DFT results

Within HSE06+D3(BJ), a V_O–2H complex near the a-HfO2/monolayer WS2 interface (a-HfO2 side of interface 1, d = 1.1 Å) (remark: one site in one model; a metastable level; this method missed its lab check) is found to have a thermodynamic charge transition level ε(+1/0) relative to the valence band maximum of monolayer WS2 of 1.20 eV.